Compound  Case  Theory  Remark  Result
HF2⁻-mediated Ge–O bond scission in the GeO2 model cluster Ge(OH)3-OGe(OH)3 in water  plus 3 explicit H2O, etchant conc. 1 M, proceeding associatively  LC-ωPBE-D3(BJ)/SMD//B3LYP-D4  this method missed its lab check  Gibbs energy of the reactant complex relative to the separated reactants (25 °C) 2.9 kJ/mol; Gibbs energy of the first transition state relative to the separated reactants (Ge-F forms, 25 °C) 21.5 kJ/mol; Gibbs energy of the first intermediate relative to the separated reactants (adduct, 25 °C) 15.6 kJ/mol; Gibbs energy of the second transition state relative to the separated reactants (H transfer, 25 °C) 18.9 kJ/mol; Gibbs energy of the second intermediate relative to the separated reactants (adduct, 25 °C) 20.0 kJ/mol; Gibbs energy of the third transition state relative to the separated reactants (Ge-O breaks, 25 °C) 27.3 kJ/mol
HF2⁻-mediated Si–O bond scission in the SiO2 model cluster Si(OH)3-OSi(OH)3 in water  no further explicit waters, etchant at 1 mol/L, associative path  ωB97M-V/SMD//B3LYP-D4  this method missed its lab check; with so few waters the separated reactants lie too high, so the etchant seems too reactive  Gibbs energy of the reactant complex relative to the separated reactants (25 °C) -20.6 kJ/mol; Gibbs energy of the first transition state relative to the separated reactants (Si-F forms, 25 °C) 14.0 kJ/mol; Gibbs energy of the intermediate relative to the separated reactants (adduct, 25 °C) -0.3 kJ/mol; Gibbs energy of the second transition state relative to the separated reactants (Si-O breaks and H transfer, 25 °C) 23.3 kJ/mol; Gibbs energy of the product complex relative to the separated reactants (25 °C) -4.6 kJ/mol
OH⁻ attack on Si(OSiH3)(SiH3)2–H (molecular model of native silicon oxide) in water with rupture of the Si–H bond  plus 3 explicit H2O, etchant conc. 1 M, proceeding associatively  DLPNO-CCSD(T)/CBS//B3LYP-D4 plus ωB97M-V/SMD solvation  this method missed its lab check  Gibbs energy of the reactant complex relative to the separated reactants (25 °C) 38.9 kJ/mol; Gibbs energy of the intermediate relative to the separated reactants (adduct, 25 °C) 14.7 kJ/mol; Gibbs energy of the second transition state relative to the separated reactants (Si-H breaks and 2 H transfers, 25 °C) 48.2 kJ/mol; Gibbs energy of the product complex relative to the separated reactants (25 °C) -93.1 kJ/mol
the aqueous cleavage of the Zr-O bond of Zr(OH)2F-OZr(OH)3 (a cluster model of ZrO2) by HF with H3O⁺  3 further explicit waters, etchant at 1 mol/L, its parts already together, a path on which the metal first binds the new group  ωB97M-V/C-PCM//B3LYP-D4  this method missed its lab check; includes the metal's uptake of water; the metal may hold too few waters; forms with a further bridge, which can be much lower, were left out  Gibbs energy of the reactant complex relative to the separated reactants (25 °C) -128.0 kJ/mol; Gibbs energy of the first transition state relative to the separated reactants (Zr-F forms, 25 °C) -128.2 kJ/mol; Gibbs energy of the first intermediate relative to the separated reactants (with the bond whole and a new group other than water on the metal, 25 °C) -224.1 kJ/mol; Gibbs energy of the second transition state relative to the separated reactants (2 H transfers, 25 °C) -150.3 kJ/mol; Gibbs energy of the second intermediate relative to the separated reactants (with the bond whole and a new group other than water on the metal, 25 °C) -225.0 kJ/mol; Gibbs energy of the third intermediate relative to the separated reactants (with the bond whole and a new group other than water on the metal, 25 °C) -156.5 kJ/mol
Si nitride Si-N scission by H3PO4 (Si(NH2)2F-NH2 cluster, aqueous phase)  plus 3 explicit H2O, etchant conc. 1 M, proceeding associatively  PBE0-D3(BJ)/SMD//B3LYP-D4  this method missed its lab check  Gibbs energy of the reactant complex relative to the separated reactants (25 °C) -6.3 kJ/mol; Gibbs energy of the first transition state relative to the separated reactants (Si-O forms, 25 °C) 4.8 kJ/mol; Gibbs energy of the first intermediate relative to the separated reactants (adduct, 25 °C) -40.3 kJ/mol; Gibbs energy of the second transition state relative to the separated reactants (H transfer, 25 °C) -38.2 kJ/mol; Gibbs energy of the second intermediate relative to the separated reactants (adduct, 25 °C) -74.9 kJ/mol; Gibbs energy of the third transition state relative to the separated reactants (Si-O forms, 25 °C) -34.9 kJ/mol
the aqueous cleavage of the Si-O bond of Si(OH)3-OAl(OH)3⁻ (a cluster model of a silicate of Al) by HF2⁻  3 further explicit waters, etchant at 1 mol/L, associative path  r2SCAN-D4/SMD//B3LYP-D4  this method missed its lab check; continuum solvation is poor at so high a charge; includes the metal's uptake of water; the metal may hold too few waters; forms with a further bridge, which can be much lower, were left out  Gibbs energy of the reactant complex relative to the separated reactants (25 °C) -13.2 kJ/mol; Gibbs energy of the first transition state relative to the separated reactants (Si-F forms, 25 °C) 45.5 kJ/mol; Gibbs energy of the first intermediate relative to the separated reactants (adduct, 25 °C) 41.7 kJ/mol; Gibbs energy of the second transition state relative to the separated reactants (2 H transfers, 25 °C) 44.0 kJ/mol; Gibbs energy of the second intermediate relative to the separated reactants (adduct, 25 °C) 26.9 kJ/mol; Gibbs energy of the third transition state relative to the separated reactants (Si-O breaks, 25 °C) 31.9 kJ/mol
aqueous Ga-O scission with HF as the etching species (Ga(OH)2(H2O)-OGa(OH)2(H2O) cluster for Ga2O3)  with 3 extra explicit water molecules and 1 M etchant, route where the new group first attaches to the metal  r2SCAN-D4/SMD//B3LYP-D4  this method missed its lab check; includes the metal's uptake of water; the metal may hold too few waters; forms with a further bridge, which can be much lower, were left out  Gibbs energy of the reactant complex relative to the separated reactants (25 °C) -16.2 kJ/mol; Gibbs energy of the first transition state relative to the separated reactants (Ga-F forms, 25 °C) 9.9 kJ/mol; Gibbs energy of the intermediate relative to the separated reactants (with the bond whole and a new group other than water on the metal, 25 °C) -32.0 kJ/mol; Gibbs energy of the second transition state relative to the separated reactants (Ga-O breaks, 25 °C) -1.0 kJ/mol; Gibbs energy of the product complex relative to the separated reactants (25 °C) -22.9 kJ/mol
wet-chemical scission of the organosilicate low-k model compound Si(CH3)(OH)2–OSiH3 at its Si–O bond by HF2⁻ plus NH4⁺ in aqueous medium  reactants plus 3 explicit H2O, preformed etchant complex conc. 1 M, associative mechanism  ωB97M-V/SMD//B3LYP-D4  this method missed its lab check  Gibbs energy of the reactant complex relative to the separated reactants (25 °C) 25.0 kJ/mol; Gibbs energy of the first transition state relative to the separated reactants (Si-F forms, 25 °C) 73.3 kJ/mol; Gibbs energy of the intermediate relative to the separated reactants (adduct, 25 °C) 50.4 kJ/mol; Gibbs energy of the second transition state relative to the separated reactants (Si-O breaks and H transfer, 25 °C) 58.8 kJ/mol; Gibbs energy of the product complex relative to the separated reactants (25 °C) 6.6 kJ/mol
aqueous cleavage of the Si-Si bond of Si(OSiH3)(SiH3)(OH)-SiH3 (a cluster model of silicon with oxygen) by F⁻  plus 3 explicit H2O, etchant conc. 1 M, proceeding associatively  PBE0-D3(BJ)/SMD//B3LYP-D4  this method missed its lab check  Gibbs energy of the reactant complex relative to the separated reactants (25 °C) 16.4 kJ/mol; Gibbs energy of the first transition state relative to the separated reactants (Si-F forms, 25 °C) 52.3 kJ/mol; Gibbs energy of the intermediate relative to the separated reactants (adduct, 25 °C) 31.6 kJ/mol; Gibbs energy of the second transition state relative to the separated reactants (Si-Si breaks and H transfer, 25 °C) 49.7 kJ/mol; Gibbs energy of the product complex relative to the separated reactants (25 °C) -65.2 kJ/mol
oxidation of the Si–Ge bond in the SiGe cluster model Si(GeH3)F2-GeH3 by H2O2 in aqueous solution  microsolvated by 3 additional H2O, c(etchant) = 1 mol/L, oxidation in multiple steps  r2SCAN-D4/SMD//B3LYP-D4  this method missed its lab check  Gibbs energy of the reactant complex relative to the separated reactants (25 °C) 27.1 kJ/mol; Gibbs energy of the first transition state relative to the separated reactants (Si-O forms and H transfer, 25 °C) 27.6 kJ/mol; Gibbs energy of the intermediate relative to the separated reactants (adduct, 25 °C) 25.6 kJ/mol; Gibbs energy of the second transition state relative to the separated reactants (Ge-O forms, Si-Ge breaks, O-O breaks and 2 H transfers, 25 °C) 23.2 kJ/mol; Gibbs energy of the product complex relative to the separated reactants (25 °C) -443.6 kJ/mol
the aqueous cleavage of the Si-H bond of Si(SiH3)3-H (a cluster model of silicon) by water (helped by HF)  3 further explicit waters, etchant at 1 mol/L, associative path  ωB97M-V/C-PCM//B3LYP-D4  this method missed its lab check  Gibbs energy of the reactant complex relative to the separated reactants (25 °C) 38.0 kJ/mol; Gibbs energy of the first transition state relative to the separated reactants (Si-O forms and 2 H transfers, 25 °C) 152.4 kJ/mol; Gibbs energy of the intermediate relative to the separated reactants (adduct, 25 °C) 147.1 kJ/mol; Gibbs energy of the product complex relative to the separated reactants (25 °C) -9.0 kJ/mol
acid hydrolysis of the Si–N bond in the silicon nitride cluster model Si(OH)3-NH2 by H3O⁺ in aqueous solution  plus 4 explicit H2O, etchant conc. 1 M, proceeding associatively  LC-ωPBE-D3(BJ)/SMD//B3LYP-D4  this method missed its lab check  Gibbs energy of the reactant complex relative to the separated reactants (25 °C) -14.9 kJ/mol; Gibbs energy of the first transition state relative to the separated reactants (Si-O forms, 25 °C) 0.0 kJ/mol; Gibbs energy of the first intermediate relative to the separated reactants (adduct, 25 °C) -22.0 kJ/mol; Gibbs energy of the second intermediate relative to the separated reactants (adduct, 25 °C) -8.7 kJ/mol; Gibbs energy of the third transition state relative to the separated reactants (Si-N breaks, 25 °C) 8.3 kJ/mol; Gibbs energy of the product complex relative to the separated reactants (25 °C) -74.6 kJ/mol
aqueous acid attack by H3O⁺ on cluster-modeled low-k organosilicate (SiF3-CH3) with hydrolytic Si-C bond rupture  plus 2 explicit H2O, etchant conc. 1 M, proceeding associatively  DLPNO-CCSD(T)/CBS//B3LYP-D4 plus ωB97M-V/SMD solvation  this method missed its lab check; probably too high, as the hydronium must stay beside the bond  Gibbs energy of the reactant complex relative to the separated reactants (25 °C) 38.2 kJ/mol; Gibbs energy of the intermediate relative to the separated reactants (adduct, 25 °C) 71.0 kJ/mol; Gibbs energy of the second transition state relative to the separated reactants (Si-O forms, Si-C breaks and 2 H transfers, 25 °C) 198.8 kJ/mol; Gibbs energy of the product complex relative to the separated reactants (25 °C) -25.3 kJ/mol
Hf-O bond-breaking reaction in wet etching of Hf silicate by aqueous HCl (cluster model HfF3-OSi(OH)3)  route starting with metal binding of the new group, in 1 M pre-associated etchant with 3 extra explicit solvent waters  LC-ωPBE-D3(BJ)/SMD//B3LYP-D4  this method missed its lab check; includes the metal's uptake of water; the metal may hold too few waters; forms with a further bridge, which can be much lower, were left out  Gibbs energy of the reactant complex relative to the separated reactants (25 °C) -57.5 kJ/mol; Gibbs energy of the first transition state relative to the separated reactants (Hf-Cl forms, 25 °C) -28.4 kJ/mol; Gibbs energy of the intermediate relative to the separated reactants (with the bond whole and a new group other than water on the metal, 25 °C) -68.9 kJ/mol; Gibbs energy of the second transition state relative to the separated reactants (Hf-O breaks, 25 °C) -48.0 kJ/mol; Gibbs energy of the product complex relative to the separated reactants (25 °C) -68.5 kJ/mol
the aqueous cleavage of the Ge-H bond of GeH(GeH3)2-H (a cluster model of germanium) by HF with acetic acid  3 further explicit waters, etchant at 1 mol/L, its parts already together, direct path with no adduct  r2SCAN-D4/SMD//B3LYP-D4  this method missed its lab check  Gibbs energy of the reactant complex relative to the separated reactants (25 °C) 23.2 kJ/mol; Gibbs energy of the transition state relative to the separated reactants (Ge-F forms, Ge-H breaks and 5 H transfers, 25 °C) 118.6 kJ/mol; Gibbs energy of the product complex relative to the separated reactants (25 °C) 19.5 kJ/mol
aqueous SiHF2-H + H2O reaction (Si-H cleavage)  model with 3 extra explicit waters, reacting associatively in pure water  ωB97M-V/SMD//B3LYP-D4  this method missed its lab check  Gibbs energy of the reactant complex relative to the separated reactants (25 °C) 22.6 kJ/mol; Gibbs energy of the first transition state relative to the separated reactants (Si-O forms and H transfer, 25 °C) 51.3 kJ/mol; Gibbs energy of the second transition state relative to the separated reactants (Si-H breaks and H transfer, 25 °C) 66.2 kJ/mol; Gibbs energy of the product complex relative to the separated reactants (25 °C) -81.2 kJ/mol
the aqueous cleavage of the Si-O bond of SiF3-OSi(OH)3 (a cluster model of SiO2) by HF2⁻  3 further explicit waters, etchant at 1 mol/L, associative path  ωB97M-V/SMD//B3LYP-D4  this method missed its lab check  Gibbs energy of the reactant complex relative to the separated reactants (25 °C) 2.2 kJ/mol; Gibbs energy of the first transition state relative to the separated reactants (Si-F forms and H transfer, 25 °C) 6.7 kJ/mol; Gibbs energy of the first intermediate relative to the separated reactants (adduct, 25 °C) -34.8 kJ/mol; Gibbs energy of the second transition state relative to the separated reactants (Si-F forms and H transfer, 25 °C) -11.2 kJ/mol; Gibbs energy of the second intermediate relative to the separated reactants (adduct, 25 °C) -33.0 kJ/mol; Gibbs energy of the third intermediate relative to the separated reactants (adduct, 25 °C) -49.5 kJ/mol
Si-C bond breaking in the Si(OH)3-CH2SiH3 model cluster for SiC or SiCO (etch species: OH⁻, solvent: water)  plus 6 explicit H2O, etchant conc. 1 M, proceeding associatively  ωB97M-V/C-PCM//B3LYP-D4  this method missed its lab check  Gibbs energy of the reactant complex relative to the separated reactants (25 °C) -18.8 kJ/mol; Gibbs energy of the first transition state relative to the separated reactants (Si-O forms, 25 °C) 48.4 kJ/mol; Gibbs energy of the intermediate relative to the separated reactants (adduct, 25 °C) 26.1 kJ/mol; Gibbs energy of the second transition state relative to the separated reactants (Si-C breaks and H transfer, 25 °C) 90.2 kJ/mol; Gibbs energy of the product complex relative to the separated reactants (25 °C) -89.6 kJ/mol
hydrolysis of the Ge-H bond of Ge(SiH3)F2-H (SiGe cluster model) in water  model with 3 extra explicit waters, reacting associatively in pure water  ωB97M-V/C-PCM//B3LYP-D4  this method missed its lab check  Gibbs energy of the reactant complex relative to the separated reactants (25 °C) 18.6 kJ/mol; Gibbs energy of the first transition state relative to the separated reactants (Ge-O forms and H transfer, 25 °C) 60.0 kJ/mol; Gibbs energy of the intermediate relative to the separated reactants (adduct, 25 °C) 40.2 kJ/mol; Gibbs energy of the second transition state relative to the separated reactants (Ge-H breaks and H transfer, 25 °C) 118.7 kJ/mol; Gibbs energy of the product complex relative to the separated reactants (25 °C) -2.0 kJ/mol
the aqueous cleavage of the Ge-H bond of Ge(SiH3)(OH)2-H (a cluster model of SiGe) by HF  3 further explicit waters, etchant at 1 mol/L, direct path with no adduct  ωB97M-V/C-PCM//B3LYP-D4  this method missed its lab check  Gibbs energy of the reactant complex relative to the separated reactants (25 °C) 15.6 kJ/mol; Gibbs energy of the transition state relative to the separated reactants (Ge-F forms, Ge-H breaks and H transfer, 25 °C) 110.6 kJ/mol; Gibbs energy of the product complex relative to the separated reactants (25 °C) -19.2 kJ/mol
Si–O bond cleavage by aqueous F⁻ in SiF3-OGe(OH)3 (a cluster model of SiGe oxide)  plus 3 explicit H2O, etchant conc. 1 M, proceeding associatively  r2SCAN-D4/SMD//B3LYP-D4  this method missed its lab check  Gibbs energy of the reactant complex relative to the separated reactants (25 °C) 2.2 kJ/mol; Gibbs energy of the first intermediate relative to the separated reactants (adduct, 25 °C) -45.2 kJ/mol; Gibbs energy of the second transition state relative to the separated reactants (Si-O forms, 25 °C) -24.4 kJ/mol; Gibbs energy of the second intermediate relative to the separated reactants (adduct, 25 °C) -33.0 kJ/mol; Gibbs energy of the third transition state relative to the separated reactants (3 H transfers, 25 °C) -16.2 kJ/mol; Gibbs energy of the third intermediate relative to the separated reactants (adduct, 25 °C) -17.6 kJ/mol
aqueous Ge-O scission with HCl as the etching species (GeCl3-OGeH3 cluster for GeO2)  reactants plus 3 explicit H2O, preformed etchant complex conc. 1 M, associative mechanism  PBE0-D3(BJ)/SMD//B3LYP-D4  this method missed its lab check  Gibbs energy of the reactant complex relative to the separated reactants (25 °C) 26.2 kJ/mol; Gibbs energy of the first transition state relative to the separated reactants (Ge-Cl forms, 25 °C) 45.2 kJ/mol; Gibbs energy of the first intermediate relative to the separated reactants (adduct, 25 °C) 36.7 kJ/mol; Gibbs energy of the second transition state relative to the separated reactants (H transfer, 25 °C) 43.1 kJ/mol; Gibbs energy of the second intermediate relative to the separated reactants (adduct, 25 °C) 45.4 kJ/mol; Gibbs energy of the third transition state relative to the separated reactants (Ge-O breaks, 25 °C) 59.1 kJ/mol
aqueous oxidation of the Si-Si bond of SiH(OSiH3)2-SiH3 (a cluster model of silicon's native oxide) by peracetic acid  microsolvated by 3 additional H2O, c(etchant) = 1 mol/L, oxidation in multiple steps  ωB97M-V/C-PCM//B3LYP-D4  this method missed its lab check  Gibbs energy of the reactant complex relative to the separated reactants (25 °C) 36.7 kJ/mol; Gibbs energy of the first transition state relative to the separated reactants (Si-O forms and 2 H transfers, 25 °C) 79.6 kJ/mol; Gibbs energy of the intermediate relative to the separated reactants (adduct, 25 °C) 73.7 kJ/mol; Gibbs energy of the second transition state relative to the separated reactants (Si-O forms, Si-Si breaks, O-O breaks and 2 H transfers, 25 °C) 91.8 kJ/mol; Gibbs energy of the product complex relative to the separated reactants (25 °C) -526.3 kJ/mol
acid hydrolysis of the Si–C bond in Si(CH2SiH3)(OH)2-CH2SiH3 (a cluster model of SiC or SiCO) by H3O⁺ in aqueous solution  1 M etchant, +3 explicit H2O, direct reaction, no adduct formed  r2SCAN-D4/SMD//B3LYP-D4  this method missed its lab check; probably too high, as the hydronium must stay beside the bond  Gibbs energy of the reactant complex relative to the separated reactants (25 °C) 22.4 kJ/mol; Gibbs energy of the first transition state relative to the separated reactants (H transfer, 25 °C) 141.6 kJ/mol; Gibbs energy of the intermediate relative to the separated reactants (with the bond whole, 25 °C) 116.9 kJ/mol; Gibbs energy of the product complex relative to the separated reactants (25 °C) -49.3 kJ/mol
H3O⁺-promoted acid hydrolysis of the Si-F bond of the halogen-etched Si model cluster Si(SiH3)3-F in water  no further explicit waters, etchant at 1 mol/L, direct path with no adduct  LC-ωPBE-D3(BJ)/SMD//B3LYP-D4  this method missed its lab check; with so few waters the separated reactants lie too high, so the etchant seems too reactive  Gibbs energy of the reactant complex relative to the separated reactants (25 °C) 20.5 kJ/mol; Gibbs energy of the transition state relative to the separated reactants (Si-O forms, Si-F breaks and H transfer, 25 °C) 188.3 kJ/mol; Gibbs energy of the product complex relative to the separated reactants (25 °C) 67.3 kJ/mol
OH⁻-mediated Si–N bond scission in the SiCN model cluster Si(CH3)3-NHSiH3 in water  plus 3 explicit H2O, etchant conc. 1 M, proceeding associatively  ωB97M-V/SMD//B3LYP-D4  this method missed its lab check  Gibbs energy of the reactant complex relative to the separated reactants (25 °C) 27.6 kJ/mol; Gibbs energy of the first transition state relative to the separated reactants (Si-O forms, 25 °C) 81.4 kJ/mol; Gibbs energy of the intermediate relative to the separated reactants (adduct, 25 °C) 76.7 kJ/mol; Gibbs energy of the second transition state relative to the separated reactants (Si-N breaks and H transfer, 25 °C) 92.5 kJ/mol; Gibbs energy of the product complex relative to the separated reactants (25 °C) -11.3 kJ/mol
aq. HO2⁻ oxidation of Si(SiH3)2F-SiH3 (Si-Si bond, Si cluster model)  microsolvated by 3 additional H2O, c(etchant) = 1 mol/L, oxidation in multiple steps  PBE0-D3(BJ)/SMD//B3LYP-D4  this method missed its lab check  Gibbs energy of the reactant complex relative to the separated reactants (25 °C) 25.1 kJ/mol; Gibbs energy of the first intermediate relative to the separated reactants (adduct, 25 °C) 23.9 kJ/mol; Gibbs energy of the second transition state relative to the separated reactants (Si-O forms and Si-O breaks, 25 °C) 29.3 kJ/mol; Gibbs energy of the second intermediate relative to the separated reactants (with the bond whole, 25 °C) 16.4 kJ/mol; Gibbs energy of the third transition state relative to the separated reactants (Si-O forms and Si-O breaks, 25 °C) 24.4 kJ/mol; Gibbs energy of the third intermediate relative to the separated reactants (adduct, 25 °C) -19.6 kJ/mol
Si–O bond cleavage in Si(OH)3-OTi(OH)3 (titanium silicate cluster model) by HF in aqueous solution  plus 3 explicit H2O, etchant conc. 1 M, proceeding associatively  r2SCAN-D4/SMD//B3LYP-D4  this method missed its lab check; includes the metal's uptake of water; the metal may hold too few waters; forms with a further bridge, which can be much lower, were left out  Gibbs energy of the reactant complex relative to the separated reactants (25 °C) 1.0 kJ/mol; Gibbs energy of the first transition state relative to the separated reactants (Si-F forms, 25 °C) 39.9 kJ/mol; Gibbs energy of the first intermediate relative to the separated reactants (adduct, 25 °C) 15.9 kJ/mol; Gibbs energy of the second transition state relative to the separated reactants (H transfer, 25 °C) 31.4 kJ/mol; Gibbs energy of the second intermediate relative to the separated reactants (adduct, 25 °C) 31.9 kJ/mol; Gibbs energy of the third transition state relative to the separated reactants (Si-O breaks, 25 °C) 37.8 kJ/mol
aqueous oxidation of the Ge-Si bond of GeH2-Si on an edge of a ten-atom cage cut from silicon and capped with H, as on a (100) face, with Si elsewhere (a cluster model of SiGe) by HO2⁻  microsolvated by 3 additional H2O, c(etchant) = 1 mol/L, oxidation in multiple steps  PBE0-D3(BJ)/SMD//B3LYP-D4  this method missed its lab check  Gibbs energy of the reactant complex relative to the separated reactants (25 °C) 30.7 kJ/mol; Gibbs energy of the first transition state relative to the separated reactants (Si-O forms, 25 °C) 39.2 kJ/mol; Gibbs energy of the intermediate relative to the separated reactants (with the bond whole, 25 °C) 16.3 kJ/mol; Gibbs energy of the second transition state relative to the separated reactants (Ge-O forms, Ge-Si breaks and O-O breaks, 25 °C) 51.9 kJ/mol; Gibbs energy of the product complex relative to the separated reactants (25 °C) -367.5 kJ/mol
Si nitride Si-N scission by H3PO4 (Si(NHSiH3)(OH)2-NHSiH3 cluster, aqueous phase)  plus 3 explicit H2O, etchant conc. 1 M, proceeding associatively  LC-ωPBE-D3(BJ)/SMD//B3LYP-D4  this method missed its lab check  Gibbs energy of the reactant complex relative to the separated reactants (25 °C) 20.7 kJ/mol; Gibbs energy of the first transition state relative to the separated reactants (Si-O forms, 25 °C) 42.9 kJ/mol; Gibbs energy of the intermediate relative to the separated reactants (adduct, 25 °C) -1.0 kJ/mol; Gibbs energy of the second transition state relative to the separated reactants (Si-N breaks, 25 °C) 19.4 kJ/mol; Gibbs energy of the product complex relative to the separated reactants (25 °C) -37.9 kJ/mol
the aqueous cleavage of the Ge-O bond of Ge(OH)3-OSiH3 (a cluster model of SiGe's oxide) by water (helped by NH3)  3 further explicit waters, etchant at 1 mol/L, associative path  r2SCAN-D4/SMD//B3LYP-D4  this method missed its lab check  Gibbs energy of the reactant complex relative to the separated reactants (25 °C) 10.6 kJ/mol; Gibbs energy of the first transition state relative to the separated reactants (Ge-O forms and H transfer, 25 °C) 16.7 kJ/mol; Gibbs energy of the intermediate relative to the separated reactants (adduct, 25 °C) -2.5 kJ/mol; Gibbs energy of the second transition state relative to the separated reactants (Ge-O breaks, 25 °C) 26.7 kJ/mol; Gibbs energy of the product complex relative to the separated reactants (25 °C) 2.9 kJ/mol
aqueous cleavage of the Ge-O bond of GeF3-OSiH3 (a cluster model of SiGe's oxide) by H2O2 (keeping its O-O bond)  plus 3 explicit H2O, etchant conc. 1 M, proceeding associatively  ωB97M-V/SMD//B3LYP-D4  this method missed its lab check  Gibbs energy of the reactant complex relative to the separated reactants (25 °C) 33.5 kJ/mol; Gibbs energy of the first intermediate relative to the separated reactants (adduct, 25 °C) -8.0 kJ/mol; Gibbs energy of the second transition state relative to the separated reactants (Ge-O forms, 25 °C) 0.7 kJ/mol; Gibbs energy of the second intermediate relative to the separated reactants (adduct, 25 °C) -18.8 kJ/mol; Gibbs energy of the third intermediate relative to the separated reactants (adduct, 25 °C) -24.1 kJ/mol; Gibbs energy of the fourth transition state relative to the separated reactants (Ge-O breaks, 25 °C) 13.2 kJ/mol